First-principles data

Q: What does r²SCAN give for germanium impurity atoms dissolved in IrSi (iridium monosilicide) (Pnma) (chemical potentials bounded by the elemental phases or spontaneous vacancy formation, competing compounds not considered) (remark: this method missed its lab check)?
A: The equilibrium activation energy of diffusion by Si vacancies, from its most stable site (Ir-rich) is 3.29 eV and the equilibrium activation energy of diffusion by Si vacancies, from its most stable site (Si-rich) is 4.82 eV.